Relaxed structures from a DFT study of Cd on Zn's site at the perfect screw dislocation in ZnTe (F-43m)

They can include metastable forms and reference structures, such as a clean host or a free molecule. Learned potentials proposed many of the starting structures, and made any amorphous part.

The defect in the dipole's cell (CdTe288Zn287, charge -1, net moment 0.9 μB), relaxed in r2SCAN:
576
Lattice="22.9788 -21.1906 2.1604 22.2197 21.1906 -2.162 0 0 17.2967" pbc="T T T"
Zn 32.442 11.062 -1.026
Te 14.89 10.084 -0.868
Zn 29.919 7.583 -0.765
Te 29.926 10.222 -0.786
Zn 14.905 7.434 -0.747
Zn 17.39 10.96 -0.692
Te 17.388 13.604 -0.699
Zn 27.391 14.6 -0.669
Te 19.929 6.574 -0.551
Te 27.432 6.677 -0.563
Te 22.409 10.137 -0.594
Zn 24.899 11.049 -0.621
Te 24.896 13.697 -0.582
Zn 19.874 14.513 -0.578
Zn 22.414 7.49 -0.512
Zn 19.954 3.926 -0.353
Zn 27.432 4.038 -0.372
Te 19.855 17.158 -0.445
Zn 22.333 18.077 -0.398
Te 24.969 3.102 -0.281
Te 22.245 20.72 -0.124
Te 22.621 -0.469 0.078
Zn 17.652 0.374 0.076
Zn 25.077 0.467 0.069
Te 15.21 -0.555 0.18
Te 30.002 -0.436 0.185
Te 6.109 3.156 0.325
Zn 22.711 -3.111 0.354
Te 27.741 -3.95 0.468
Zn 38.773 3.862 0.47
Zn 15.231 -3.17 0.572
Zn 30.254 -3.095 0.591
Zn 8.56 4.098 0.625
Te 36.325 2.896 0.776
Te 8.595 6.721 0.76
Te 32.82 -7.49 0.876
Zn 12.743 -6.662 0.964
Te 12.74 -4.031 0.974
Zn 33.713 7.529 1.011
Te 11.113 10.146 1.03
Te 35.339 -4.034 1.136
Zn 11.127 7.497 1.131
Te 33.705 10.173 1.102
Te 10.219 -7.48 1.244
Zn 35.341 -6.665 1.151
Zn 13.629 10.981 1.26
Te 13.69 2.943 1.424
Te 31.187 6.728 1.379
Zn 28.662 11.095 1.4
Zn 37.838 -3.193 1.541
Zn 7.664 -3.077 1.532
Zn 31.119 4.104 1.547
Te 16.162 6.531 1.456
Te 18.652 10.085 1.488
Te 26.167 10.19 1.534
Te 28.666 13.742 1.466
Zn 16.126 14.476 1.452
Zn 18.654 7.435 1.586
Zn 26.167 7.544 1.6
Zn 21.141 10.997 1.563
Te 21.139 13.645 1.582
Zn 23.627 14.557 1.595
Te 5.151 -3.939 1.654
Zn 16.171 3.867 1.656
Te 23.683 6.627 1.663
Te 23.603 17.205 1.74
Te 21.235 3.053 1.847
Te 28.679 3.147 1.817
Te 37.82 -0.585 1.929
Te 7.43 -0.41 1.948
Zn 23.705 3.982 1.857
Zn 40.253 0.37 2.036
Zn 2.48 0.469 2.052
Zn 13.823 0.32 2.247
Zn 21.365 0.419 2.21
Te 18.911 -0.513 2.264
Te 26.326 -0.433 2.272
Zn 28.766 0.532 2.294
Te 21.622 -18.138 2.431
Zn 24.091 -17.207 2.427
Zn 9.698 0.692 2.413
Te 23.978 -3.987 2.541
Zn 18.967 -3.153 2.549
Zn 4.844 4.041 2.501
Te 24.064 -14.563 2.622
Zn 26.463 -3.078 2.59
Te 40.097 2.996 2.56
Zn 19.03 -13.755 2.696
Zn 26.547 -13.645 2.689
Zn 21.519 -10.193 2.721
Te 21.516 -7.544 2.698
Zn 24.004 -6.635 2.688
Te 16.493 -4.064 2.725
Te 16.538 -14.662 2.823
Te 19.03 -11.103 2.793
Te 26.547 -11 2.752
Te 29.046 -7.452 2.819
Zn 16.504 -6.7 2.829
Te 31.569 -3.923 2.821
Te 9.871 3.253 2.815
Zn 29.043 -10.098 2.888
Zn 14.009 -10.201 3.023
Zn 31.559 -6.578 2.994
Te 34.228 -0.49 2.97
Zn 35.027 3.934 2.986
Te 14.003 -7.559 3.091
Te 34.986 6.588 3.101
Zn 11.5 -3.081 3.168
Te 36.602 -7.568 3.348
Zn 34.1 -3.08 3.266
Te 12.392 6.582 3.349
Zn 32.44 11.067 3.305
Zn 8.958 -6.57 3.452
Te 11.636 -0.492 3.46
Zn 12.439 3.928 3.473
Te 14.89 10.084 3.455
Te 29.924 10.226 3.541
Te 8.97 -3.915 3.625
Zn 14.905 7.434 3.577
Zn 29.917 7.588 3.563
Zn 17.39 10.959 3.632
Te 17.389 13.602 3.626
Te 39.098 -4.08 3.715
Te 32.462 3.255 3.658
Te 22.409 10.138 3.731
Zn 24.899 11.049 3.704
Te 24.896 13.698 3.743
Zn 19.875 14.511 3.746
Zn 27.391 14.6 3.656
Te 19.929 6.574 3.774
Te 27.431 6.678 3.764
Zn 22.414 7.49 3.812
Zn 41.57 -3.159 3.889
Zn 3.869 -3.073 3.856
Te 17.481 2.999 3.882
Te 19.857 17.157 3.879
Zn 22.334 18.076 3.926
Zn 32.304 0.691 4.049
Te 24.968 3.102 4.048
Zn 19.954 3.927 3.973
Zn 27.429 4.039 3.963
Te 41.517 -0.518 4.171
Te 3.737 -0.428 4.176
Zn 36.426 0.317 4.17
Zn 43.97 0.418 4.229
Zn 6.175 0.541 4.164
Te 22.25 20.719 4.2
Te 22.62 -0.471 4.404
Zn 17.653 0.374 4.401
Zn 25.075 0.466 4.396
Te 15.21 -0.556 4.505
Te 30.032 -0.413 4.506
Te 25.359 -18.087 4.564
Zn 20.346 -17.264 4.633
Te 6.111 3.156 4.648
Te 20.231 -4.031 4.723
Zn 22.709 -3.113 4.679
Te 20.309 -14.616 4.832
Zn 22.794 -13.699 4.797
Te 27.749 -3.941 4.791
Zn 38.773 3.867 4.777
Te 27.814 -14.511 4.852
Te 22.789 -11.052 4.878
Zn 25.279 -10.14 4.906
Te 25.275 -7.492 4.864
Zn 20.252 -6.676 4.858
Zn 15.231 -3.17 4.898
Zn 30.263 -3.081 4.912
Zn 8.562 4.098 4.949
Zn 15.282 -13.755 5.027
Zn 17.768 -10.226 4.973
Te 17.764 -7.581 4.978
Zn 27.77 -6.592 4.953
Te 36.294 2.937 5.016
Zn 30.301 -13.608 5.058
Te 15.267 -11.105 5.149
Te 30.308 -10.97 5.075
Te 8.596 6.721 5.084
Te 32.821 -7.49 5.2
Zn 32.827 -10.139 5.31
Zn 12.743 -6.661 5.29
Te 12.74 -4.031 5.299
Zn 33.723 7.503 5.319
Te 11.114 10.146 5.354
Te 33.71 10.152 5.418
Zn 35.343 -6.666 5.475
Te 35.339 -4.035 5.46
Zn 11.128 7.497 5.455
Te 10.219 -7.477 5.572
Zn 13.63 10.98 5.584
Te 13.689 2.942 5.748
Te 31.192 6.724 5.699
Zn 28.661 11.096 5.727
Zn 31.158 4.099 5.849
Te 16.161 6.531 5.78
Te 18.651 10.086 5.813
Te 28.665 13.743 5.791
Zn 16.126 14.48 5.773
Zn 37.832 -3.177 5.859
Zn 7.663 -3.076 5.857
Zn 18.653 7.436 5.91
Zn 26.167 7.546 5.926
Te 26.166 10.191 5.859
Zn 21.14 10.997 5.887
Te 21.138 13.646 5.908
Zn 23.626 14.558 5.919
Te 5.15 -3.938 5.979
Zn 16.169 3.868 5.979
Te 23.683 6.627 5.988
Te 28.706 3.152 6.133
Te 23.602 17.206 6.066
Te 37.816 -0.562 6.238
Te 21.235 3.053 6.173
Zn 23.705 3.982 6.185
Te 7.429 -0.41 6.273
Zn 40.257 0.372 6.355
Zn 2.484 0.469 6.376
Zn 21.365 0.419 6.536
Te 18.912 -0.514 6.589
Te 26.335 -0.429 6.594
Zn 13.822 0.32 6.571
Zn 28.776 0.537 6.614
Zn 9.698 0.692 6.738
Te 21.629 -18.138 6.756
Zn 24.096 -17.206 6.751
Zn 4.848 4.042 6.824
Te 24.065 -14.562 6.946
Te 23.981 -3.985 6.865
Zn 18.967 -3.154 6.873
Zn 26.467 -3.074 6.913
Te 40.092 2.998 6.869
Zn 19.032 -13.753 7.02
Zn 26.548 -13.644 7.013
Zn 21.519 -10.192 7.044
Te 21.516 -7.543 7.022
Zn 24.005 -6.633 7.012
Te 16.493 -4.066 7.049
Te 16.541 -14.66 7.147
Te 19.029 -11.102 7.117
Te 26.548 -10.999 7.076
Te 29.046 -7.451 7.143
Te 31.569 -3.922 7.144
Te 9.87 3.253 7.14
Zn 29.043 -10.097 7.212
Zn 16.503 -6.704 7.153
Zn 14.007 -10.207 7.345
Zn 31.559 -6.578 7.317
Te 34.226 -0.495 7.289
Zn 35.038 3.933 7.269
Te 14.002 -7.565 7.414
Te 34.989 6.586 7.423
Zn 11.499 -3.082 7.493
Zn 34.1 -3.084 7.591
Zn 32.444 11.056 7.622
Te 36.603 -7.569 7.672
Te 12.392 6.582 7.673
Zn 8.957 -6.57 7.779
Te 11.635 -0.492 7.784
Zn 12.439 3.928 7.798
Te 14.889 10.085 7.78
Zn 14.905 7.435 7.902
Zn 29.921 7.582 7.886
Te 29.926 10.221 7.864
Te 17.386 13.607 7.949
Te 39.097 -4.074 8.03
Te 8.969 -3.915 7.95
Te 32.475 3.255 7.981
Zn 17.389 10.963 7.956
Zn 24.897 11.051 8.028
Zn 27.39 14.601 7.981
Te 19.928 6.574 8.098
Te 27.434 6.677 8.086
Zn 22.413 7.491 8.136
Te 22.408 10.139 8.055
Te 24.895 13.699 8.068
Zn 19.873 14.514 8.071
Zn 41.571 -3.158 8.211
Zn 3.867 -3.073 8.181
Te 17.478 2.999 8.206
Te 19.853 17.159 8.205
Zn 19.951 3.927 8.295
Zn 27.445 4.038 8.281
Zn 22.331 18.078 8.251
Zn 32.306 0.692 8.368
Te 24.979 3.104 8.369
Te 41.522 -0.517 8.489
Te 3.736 -0.427 8.503
Zn 36.428 0.32 8.476
Zn 6.174 0.542 8.489
Te 22.244 20.721 8.528
Zn 43.975 0.418 8.551
Te 22.625 -0.469 8.727
Zn 17.651 0.373 8.725
Zn 25.081 0.468 8.72
Te 15.21 -0.557 8.829
Te 30.035 -0.412 8.83
Te 25.365 -18.087 8.887
Zn 20.343 -17.262 8.95
Te 20.233 -4.03 9.047
Zn 22.711 -3.112 9.003
Te 6.109 3.156 8.974
Zn 22.795 -13.699 9.12
Te 27.75 -3.939 9.115
Zn 38.781 3.87 9.089
Te 20.31 -14.615 9.156
Te 27.815 -14.51 9.176
Te 22.789 -11.051 9.201
Zn 25.279 -10.14 9.23
Te 25.276 -7.492 9.188
Zn 20.252 -6.675 9.182
Zn 15.231 -3.171 9.221
Zn 30.264 -3.08 9.236
Zn 17.768 -10.225 9.297
Te 17.765 -7.58 9.302
Zn 27.771 -6.591 9.277
Te 36.305 2.936 9.296
Zn 8.56 4.098 9.274
Zn 15.283 -13.755 9.351
Zn 30.302 -13.608 9.382
Te 30.308 -10.97 9.398
Te 8.595 6.722 9.408
Te 15.268 -11.104 9.474
Te 32.821 -7.491 9.524
Zn 32.827 -10.139 9.634
Zn 12.743 -6.665 9.612
Te 12.74 -4.034 9.622
Zn 33.725 7.502 9.644
Te 11.114 10.146 9.679
Te 33.711 10.152 9.741
Zn 35.343 -6.669 9.799
Te 35.34 -4.039 9.785
Zn 11.127 7.497 9.78
Te 10.22 -7.486 9.893
Zn 13.63 10.982 9.909
Te 31.195 6.719 10.024
Zn 28.661 11.095 10.048
Te 13.689 2.942 10.073
Te 16.161 6.531 10.105
Te 18.651 10.087 10.136
Te 28.666 13.742 10.114
Zn 16.123 14.483 10.099
Zn 37.834 -3.189 10.18
Zn 7.662 -3.075 10.181
Zn 31.17 4.093 10.179
Zn 18.653 7.436 10.234
Zn 26.166 7.546 10.247
Te 26.165 10.191 10.182
Zn 21.14 10.998 10.212
Te 21.138 13.647 10.231
Zn 23.626 14.558 10.244
Te 5.15 -3.938 10.304
Zn 16.169 3.868 10.304
Te 23.682 6.627 10.31
Te 23.602 17.206 10.389
Te 37.829 -0.571 10.536
Te 21.233 3.053 10.493
Te 28.713 3.152 10.458
Zn 23.702 3.983 10.501
Te 7.428 -0.409 10.597
Zn 40.269 0.37 10.676
Zn 2.479 0.469 10.702
Te 18.911 -0.514 10.911
Te 26.34 -0.428 10.919
Zn 13.823 0.32 10.895
Zn 21.365 0.419 10.857
Zn 28.782 0.537 10.94
Te 21.635 -18.137 11.069
Zn 24.101 -17.205 11.072
Zn 9.697 0.693 11.064
Te 23.982 -3.984 11.189
Zn 18.967 -3.154 11.197
Zn 26.468 -3.073 11.238
Te 40.119 2.999 11.17
Zn 4.843 4.041 11.15
Te 24.066 -14.561 11.27
Zn 19.035 -13.752 11.344
Zn 26.549 -13.643 11.337
Te 21.517 -7.542 11.346
Zn 24.006 -6.632 11.336
Te 19.03 -11.101 11.442
Te 26.548 -10.998 11.4
Zn 21.52 -10.191 11.368
Te 16.493 -4.066 11.373
Te 16.543 -14.658 11.471
Zn 29.043 -10.098 11.536
Te 29.045 -7.452 11.467
Zn 16.503 -6.703 11.477
Te 31.566 -3.925 11.469
Te 9.87 3.254 11.464
Zn 35.043 3.935 11.544
Zn 31.558 -6.58 11.641
Te 34.232 -0.507 11.618
Zn 14.008 -10.207 11.67
Te 14.002 -7.565 11.739
Te 34.989 6.585 11.75
Zn 11.499 -3.082 11.815
Zn 34.096 -3.092 11.915
Zn 32.439 11.069 11.938
Te 36.601 -7.567 11.999
Te 12.392 6.582 11.998
Zn 8.957 -6.569 12.097
Te 11.635 -0.492 12.108
Zn 12.439 3.928 12.122
Te 14.889 10.084 12.105
Zn 14.905 7.435 12.226
Zn 29.92 7.582 12.208
Te 29.925 10.222 12.185
Te 8.969 -3.914 12.272
Te 32.489 3.254 12.317
Zn 17.39 10.962 12.28
Te 17.387 13.605 12.272
Zn 27.391 14.6 12.304
Te 39.092 -4.07 12.36
Te 19.929 6.574 12.421
Te 27.431 6.678 12.408
Te 22.409 10.138 12.379
Zn 24.899 11.05 12.352
Te 24.896 13.698 12.391
Zn 19.873 14.514 12.395
Zn 41.566 -3.156 12.538
Zn 3.867 -3.073 12.505
Te 17.48 2.999 12.53
Zn 22.414 7.49 12.46
Te 19.853 17.159 12.528
Zn 19.953 3.927 12.619
Zn 27.426 4.039 12.591
Zn 22.331 18.078 12.575
Zn 32.324 0.689 12.708
Te 24.966 3.102 12.687
Te 41.51 -0.515 12.823
Te 3.735 -0.427 12.827
Zn 36.472 0.262 12.766
Zn 6.173 0.542 12.814
Zn 43.965 0.42 12.879
Te 22.243 20.721 12.85
Te 22.62 -0.47 13.049
Zn 17.652 0.374 13.048
Zn 25.076 0.467 13.039
Te 25.358 -18.086 13.215
Te 15.21 -0.555 13.153
Te 30.043 -0.41 13.156
Zn 20.365 -17.258 13.265
Zn 22.71 -3.113 13.326
Te 6.109 3.156 13.298
Zn 22.797 -13.696 13.445
Te 20.232 -4.03 13.371
Te 27.752 -3.938 13.44
Zn 38.841 3.873 13.389
Te 20.313 -14.612 13.48
Te 27.814 -14.511 13.501
Te 22.79 -11.049 13.525
Te 25.277 -7.491 13.512
Zn 20.252 -6.675 13.506
Zn 15.231 -3.17 13.544
Te 36.395 2.877 13.482
Zn 17.768 -10.225 13.622
Zn 25.28 -10.139 13.554
Te 17.765 -7.58 13.626
Zn 27.772 -6.59 13.601
Zn 30.265 -3.078 13.562
Zn 8.56 4.098 13.598
Zn 15.284 -13.756 13.676
Zn 30.301 -13.608 13.706
Te 30.307 -10.97 13.722
Te 8.595 6.721 13.732
Te 15.268 -11.104 13.799
Te 32.82 -7.491 13.849
Zn 12.743 -6.661 13.935
Te 12.74 -4.031 13.946
Zn 32.826 -10.14 13.959
Zn 33.714 7.532 13.959
Te 11.113 10.145 14.003
Zn 35.342 -6.667 14.126
Te 35.337 -4.037 14.112
Zn 11.127 7.497 14.104
Te 33.704 10.175 14.057
Te 10.218 -7.477 14.214
Zn 13.63 10.98 14.233
Te 31.192 6.72 14.346
Te 13.689 2.943 14.397
Te 16.161 6.531 14.429
Zn 28.662 11.095 14.371
Te 28.666 13.742 14.438
Zn 16.126 14.478 14.423
Zn 37.831 -3.18 14.515
Zn 7.663 -3.076 14.505
Zn 31.124 4.093 14.485
Te 18.651 10.086 14.46
Te 26.167 10.19 14.506
Zn 21.141 10.997 14.536
Te 5.15 -3.938 14.627
Zn 16.17 3.867 14.628
Te 23.683 6.627 14.635
Zn 18.654 7.436 14.558
Zn 26.167 7.544 14.571
Te 21.138 13.646 14.555
Zn 23.626 14.557 14.567
Te 23.602 17.206 14.713
Te 21.235 3.053 14.818
Te 28.678 3.146 14.769
Zn 23.705 3.982 14.827
Te 37.801 -0.568 14.897
Te 7.429 -0.41 14.921
Zn 40.241 0.368 15.009
Zn 2.479 0.469 15.026
Te 18.912 -0.513 15.236
Te 26.328 -0.433 15.24
Zn 13.823 0.32 15.22
Zn 21.365 0.419 15.181
Zn 28.767 0.531 15.256
Te 21.621 -18.136 15.404
Zn 24.09 -17.207 15.401
Zn 9.698 0.692 15.386
Te 23.979 -3.986 15.512
Zn 18.968 -3.153 15.521
Te 40.079 2.996 15.527
Zn 4.843 4.041 15.474
Te 24.064 -14.562 15.595
Zn 26.464 -3.078 15.561
Zn 19.034 -13.751 15.668
Zn 26.547 -13.644 15.661
Te 26.547 -10.999 15.724
Zn 21.521 -10.191 15.692
Te 21.517 -7.543 15.67
Zn 24.005 -6.634 15.66
Te 16.493 -4.063 15.696
Te 16.543 -14.658 15.797
Te 19.032 -11.099 15.765
Te 29.046 -7.451 15.791
Zn 16.504 -6.7 15.8
Te 31.57 -3.921 15.795
Te 9.87 3.253 15.788
Cd 35.04 3.873 15.81
Zn 29.043 -10.098 15.86
Te 34.221 -0.48 15.95
Zn 14.009 -10.202 15.993
Zn 31.56 -6.576 15.965
Te 14.003 -7.559 16.062
Zn 11.5 -3.081 16.14
Te 34.985 6.693 16.08
Zn 34.1 -3.075 16.238
Te 36.602 -7.569 16.323
Te 12.392 6.582 16.322
Zn 8.958 -6.57 16.423
Te 11.635 -0.492 16.432
Zn 12.439 3.928 16.446
Te 8.97 -3.915 16.597
Te 39.097 -4.077 16.684
Te 32.354 3.22 16.655
Zn 3.867 -3.073 16.829
Zn 41.568 -3.156 16.862
Te 17.48 2.999 16.854
Zn 32.273 0.658 17.031
Te 41.511 -0.515 17.143
Te 3.736 -0.428 17.15
Zn 6.174 0.541 17.137
Zn 36.42 0.303 17.172
Zn 43.966 0.418 17.202
Te 25.358 -18.087 17.538
Zn 20.333 -17.266 17.605
Te 20.233 -4.027 17.695
Te 20.307 -14.618 17.805
Te 27.813 -14.511 17.825
Zn 22.792 -13.701 17.769
Te 22.787 -11.054 17.85
Te 25.272 -7.496 17.837
Zn 20.256 -6.671 17.831
Zn 17.778 -10.213 17.946
Zn 25.277 -10.144 17.878
Zn 27.767 -6.599 17.926
Zn 15.293 -13.728 18.004
Zn 30.3 -13.608 18.03
Te 30.307 -10.97 18.047
Te 17.769 -7.571 17.951
Te 15.279 -11.082 18.122
Zn 32.826 -10.139 18.283
